DFT results

CaMgF4 (I41md) / PBE0 / elastic-constant Debye temperature T_D 440.7 K
Pt4Cu3 (I4/mmm), (100)-oriented surface, 5.4 Å thick film / HSE / theoretical band-gap energy 0.00 eV
L12 Pt3Ag, point defect Pb_Ag, with 25% lead / GGA-PBEsol / electronic DOS in a window of about ±0.4 eV centered on the Fermi energy 0.890 states/eV per atom
Mg2ZnN2 (C2/m), (100)-oriented surface, 18.5 Å thick film / r²SCAN / ionisation energy 4.47 eV
Ru2CoNi3 (P3m1) / PET-OMat-S (machine-learned potential) / bulk modulus B_0 219 GPa
3C-SiC (F-43m), point defect Cd_Si, 1-in-27 replacement / HSE / theoretical widest band gap in the vicinity of the Fermi level 0.803 eV / theoretical electronic gap between occupied and empty levels 0.000 eV / cell spin magnetic moment 2 μ_B / maximum site-projected spin moment 0.207 μ_B; vs experimental value: undoped SiC (3C, F-43m): band gap 2.4 eV (indirect)
Zr6AuGa (Pm-3), point defect Al_Ga, 1-in-4 replacement / r2SCAN+SOC / substitution energy 0.25 eV
Y10Ga3Sb3 (P-62m), neutral point defect Ga_i, cell size N_atoms = 32 / r²SCAN / maximum host-atom displacement Δr_max 0.188 Å
V3B3C (Cmcm), (001)-oriented surface, 4.4 Å thick film / HSE (remark: doubtful: it includes the strain energy of another functional's geometry) / E_surf 3.77 J/m^2
KHfTe2 (R3m) / HSE / volume per atom 31.0 Å^3/atom
HfN, (11-20) slab, ca. 8 Å thick, outermost hafnium exchanged for molybdenum / HSE12 / work function φ 4.28 eV
Li2RuSnO6 (Pnn2), (100) surface, 4.9 Å film / r²SCAN / maximum site-projected spin moment 0.000 μ_B